Calculated properties

Task: estimate the rev-vdW-DF2 result for MoS2 (2H, freestanding monolayer, 2% biaxial tension) with Cl in place of one S atom (remark: a carrier spreads over the cell; a lower bound, as the guest's own compounds aren't counted; not checked against measurements).
Answer: formation energy of the neutral defect under Mo-rich conditions, with μ_Cl referenced to Cl2 gas -0.32 eV and formation energy of the neutral defect under S-rich conditions, with μ_Cl referenced to Cl2 gas 1.00 eV